Calculated properties

Zn4SeS3 (P-43m), Ru on Zn's site, an ordered alloy, in the growth that favours it most, with chemical potentials relative to the elements of 0 eV for Ru and -0.91 eV for Zn / r2SCAN with HSE06 band edges (remark: an unsure finite-size correction; not checked against measurements) / energy of formation for net charge +3 with the electron chemical potential at the VBM: 1.18 eV